Computed values

## rhombohedral MgSbSe₃ (space group R3̄), 2D sheet, 1 layer thick
PBE+D3(BJ) results
ionization potential: 5.88 eV

## rhombohedral YZnPO (space group R3̄m), (112̄0) slab, film 7.7 angstroms in thickness
PBEsol results
ionization potential: 4.24 eV

## orthorhombic GaAl₂PAs₂ (space group Imm2), (010) slab, film 6.0 angstroms in thickness
LAK results
ionization potential: 5.69 eV

## monoclinic Pb₃SnI₈ (lead tin iodide) (space group P2/m), 2D sheet, layer count 2
LDA results
ionization potential: 6.20 eV

## monoclinic LiAuI₄ (lithium gold iodide) (space group P2₁/c), 2D sheet, layer count 2
PBE+D3(BJ) results
ionization potential: 5.98 eV

## tetragonal scheelite BiVO4 (space group I41/a), (001) surface, 11.6 Å film
PBEsol results
ionization potential: 7.22 eV

## hexagonal SnSSe (space group P6₃mc), 2D sheet, layer count 2
optB86b-vdW results
remark: doubtful
ionization potential: 6.48 eV

## tetragonal gallium niobate (GaNbO₄) (space group I4̄m2), (100) slab, film 5.7 angstroms in thickness
PBEsol results
ionization potential: 6.52 eV

## WSe2, sheet
HSE06 results
ionization potential: 5.55 eV

## MgF2, (100) film, about 9 Å thick, with Cl for the outermost F
PBE results
ionization potential: 7.24 eV

## tetragonal Cu₂GaBS₄ (space group I4̄), (100) slab, film 7.6 angstroms in thickness
PBE+D3(BJ) results
ionization potential: 5.34 eV

## monoclinic Sn₃GeS₈ (space group P2/m), 2D sheet, layer count 2
PBE+D3(BJ) results
ionization potential: 6.58 eV

## K2SnTe3 (space group Cmce), (001) surface, 8.8 Å film
PBE results
ionization potential: 5.34 eV

## tetragonal zirconium silicate (ZrSiO₄) (space group I4̄m2), (100) slab, film 7.5 angstroms in thickness
HSE06@PBE results
ionization potential: 7.10 eV

## NaCl-type magnesium telluride, (001) slab, film 9.0 angstroms in thickness
TPSS results
ionization potential: 5.06 eV

## gallium arsenide (GaAs), (110) slab, film 4.1 angstroms in thickness
WC+SOC results
ionization potential: 5.27 eV
measured: ionisation energy 5.5 eV (zinc blende, single crystal, (110) face, cleaved in UHV)

## zinc-blende copper(I) chloride, (110) slab, film 5.7 angstroms in thickness
PBE results
ionization potential: 5.38 eV

## α-SnS (space group Pnma), (110) surface, 7.6 Å film
LDA results
ionization potential: 5.38 eV
measured: SnS (Pnma): ionisation energy 4.71 eV (single crystal, 300 K, XPS)

## rock-salt sodium iodide, (110) slab, film 11.3 angstroms in thickness
HSE06 results
ionization potential: 6.30 eV
measured: NaI (Fm-3m): ionisation energy 7.26 eV (photoelectric threshold)

## In3Ga2AlP6 (space group C2), (100) surface, 6.0 Å film
PBE results
ionization potential: 5.39 eV

## monoclinic W₂S₃Se (space group C2/m), 2D sheet, 1 layer thick
r²SCAN+D3(BJ)-ATM results
remark: doubtful
ionization potential: 5.55 eV

## La2SSe2 (space group P-6m2), (11-20) surface, 7.0 Å film
PBEsol results
ionization potential: 3.34 eV

## Cd3SSeTe (space group Imm2), (100) surface, 6.6 Å film
PBE results
ionization potential: 5.37 eV

## rhombohedral zinc silicon nitride (ZnSiN₂) (space group R3m), (112̄0) slab, film 9.2 angstroms in thickness
PBEsol results
ionization potential: 5.45 eV

## orthorhombic Ga₃AsSb₂ (space group Imm2), (100) slab, film 8.4 angstroms in thickness
HSE06 results
ionization potential: 5.05 eV

## o-hafnium oxide (space group Pca2₁), (010) slab, film 10.1 angstroms in thickness
PBEsol results
ionization potential: 7.10 eV

## trigonal Al₂AsP (space group P3m1), (112̄0) slab, film 5.9 angstroms in thickness
PBE results
ionization potential: 5.56 eV

## monoclinic scandium(III) sulfide (Sc₂S₃) (space group C2/m), (010) slab, film 16.4 angstroms in thickness
vdW-DF-cx results
ionization potential: 5.25 eV

## BC8 silicon, (110) slab, H-terminated 14.1 Å slab
r²SCAN+rVV10 results
ionization potential: 4.42 eV

## ilmenite-type sodium niobate, (101̄1) slab, film 17.9 angstroms in thickness
WC results
ionization potential: 6.33 eV

## monoclinic KSbS₂ (space group C2/c), (001) slab, film 5.9 angstroms in thickness
r²SCAN+rVV10 results
ionization potential: 5.08 eV

## rhombohedral B₂AsSb (space group R3m), (112̄0) slab, film 3.6 angstroms in thickness
PBE results
ionization potential: 5.13 eV